Simulation summary

Within MACE-MPA-0 (machine-learned potential), Sb₃GaP₄ (#156) (with the lattice vectors of In₃GaP₄) (remark: without LO-TO splitting) is found to have a highest zone-center phonon of 296 cm-1.
Within r²SCAN, Zr₃CuZn₂ (#123) (with the lattice vectors of Ti₃CuZn₂) (remark: without LO-TO splitting) is found to have a highest zone-center phonon of 264 cm-1.
NaIF2 (P63/mmc) was studied in DFT-LDA (remark: without LO-TO splitting), where its highest zone-center phonon equals 490 cm-1.
Ti5Ni3 (P4/mmm) was studied in EAM (force field) (remark: without LO-TO splitting), where its highest zone-center phonon equals 279 cm-1.
Within optB88-vdW, rock-salt YN (#225) (+1.5% uniaxial deformation along [001]) (remark: without LO-TO splitting) is found to have a highest zone-center phonon of 212 cm-1.
W₅Ag (#65) ((001) biaxial strain, ε = -1%) was studied in GGA-PBEsol (remark: without LO-TO splitting), where its highest zone-center phonon equals 206 cm-1.
Within PET-OMAD-S (machine-learned potential), In₅GaAs₂Sb₄ (#5) ((001)-plane biaxial strain: +4.5%, cell clamped out of plane) (remark: without LO-TO splitting) is found to have a highest zone-center phonon of 188 cm-1.
W₆MoSn (#200) was studied in PET-MAD-S 1.6 (machine-learned potential) (remark: without LO-TO splitting), where its highest zone-center phonon equals 211 cm-1.
Within PET-MAD-S 1.6 (machine-learned potential), TaW₂N₃ (#8) (remark: without LO-TO splitting) is found to have a highest zone-center phonon of 516 cm-1.
Within r²SCAN, AlGaSb2O8 (P2) (-0.5% biaxial strain in the (001) plane) (remark: without LO-TO splitting) is found to have a highest zone-center phonon of 802 cm-1.
AgGaP2Se5S (P1) was studied in rVV10 (remark: without LO-TO splitting), where its highest zone-center phonon equals 491 cm-1.
Y₃AuAl₃Si₂ (#189) was studied in PET-OMat-S (machine-learned potential) (remark: without LO-TO splitting), where its highest zone-center phonon equals 291 cm-1.
Within PET-OMAD-S (machine-learned potential), wolframite-type MgWO₄ (#13) ((001)-plane biaxial strain: +2%, cell clamped out of plane) (remark: without LO-TO splitting) is found to have a highest zone-center phonon of 870 cm-1. Experiment gives unstrained MgWO4 (wolframite, P2/c) a highest zone-centre phonon of 916.8 cm⁻¹ (298 K, highest Raman-active mode, Ag; infrared modes not listed, Raman spectroscopy).
Ag₄Al (#71) (with the lattice vectors of Mg₄Al) was studied in SevenNet-l3i5 (machine-learned potential) (remark: without LO-TO splitting), where its highest zone-center phonon equals 92 cm-1.
ScAgCuIn (F-43m) (-1% biaxial strain in the (001) plane) was studied in r²SCAN (remark: without LO-TO splitting), where its highest zone-center phonon equals 217 cm-1.
Within GGA-PBEsol, Co₄Pt (#71) (remark: without LO-TO splitting) is found to have a highest zone-center phonon of 258 cm-1.
Within PET-MAD-S 1.6 (machine-learned potential), Ta₂ZnGa₃ (#166) (remark: without LO-TO splitting) is found to have a highest zone-center phonon of 356 cm-1.
In₄Al₃N₇ (#160) was studied in GGA-PBEsol (remark: without LO-TO splitting), where its highest zone-center phonon equals 801 cm-1.
ordered Ba₀.₅Sr₀.₅O₂ (#65) ((100) biaxial strain, ε = +0.5%) was studied in r²SCAN (remark: without LO-TO splitting), where its highest zone-center phonon equals 923 cm-1.
Within rVV10, In₅GaSe₃S₃ (#156) ((0001) biaxial strain, ε = +2.25%) (remark: without LO-TO splitting) is found to have a highest zone-center phonon of 252 cm-1.
Within r²SCAN, ordered ZnS₀.₂₅Te₀.₇₅ (#160) (remark: without LO-TO splitting) is found to have a highest zone-center phonon of 304 cm-1.
Within HSE, AgCuSb (#216) ((001)-plane biaxial strain: -4.5%, cell clamped out of plane) (remark: without LO-TO splitting) is found to have a highest zone-center phonon of 214 cm-1.
Within r²SCAN+rVV10, beta-KrF₂ (at a pressure of 0.5 GPa) (remark: without LO-TO splitting) is found to have a highest zone-center phonon of 525 cm-1.
Within PET-OMAD-S (machine-learned potential), ZnHg6Te7 (R3m) (remark: without LO-TO splitting) is found to have a highest zone-center phonon of 179 cm-1.
Within HSE, anti-ThCr2Si2-type La₂BiO₂ (remark: without LO-TO splitting) is found to have a highest zone-center phonon of 440 cm-1.
Within r²SCAN, LaZnAl (#44) (remark: without LO-TO splitting) is found to have a highest zone-center phonon of 262 cm-1.
Within HSE, SrIrNi (#74) (remark: without LO-TO splitting) is found to have a highest zone-center phonon of 199 cm-1.
LaSc₂S₃ (#164) was studied in GGA-PBEsol (remark: without LO-TO splitting), where its highest zone-center phonon equals 317 cm-1.
Sr₂Au₂ZnSi₅ (#38) (+1% uniaxial deformation along [100]) was studied in MACE-MPA-0 (machine-learned potential) (remark: without LO-TO splitting), where its highest zone-center phonon equals 323 cm-1.
CdSnZn₂Te₄ (#12) ((010) biaxial strain, ε = +1%) was studied in GGA-PBEsol (remark: without LO-TO splitting), where its highest zone-center phonon equals 143 cm-1.
Within DFT-LDA, ordered Al₀.₂₅In₀.₂₅Ga₀.₅As₀.₇₅Sb₀.₂₅ (#38) ((001) biaxial strain, ε = +4.5%) (remark: without LO-TO splitting) is found to have a highest zone-center phonon of 306 cm-1.
SrPdH₄ (#71) (+3% shear, axes [001] and [100]) was studied in HSEsol (remark: without LO-TO splitting), where its highest zone-center phonon equals 1989 cm-1.